According to WC, TiMoGe (Pmm2) has an electronic density of states near the Fermi level (within about 0.2 eV) of 0.555 states/eV per atom.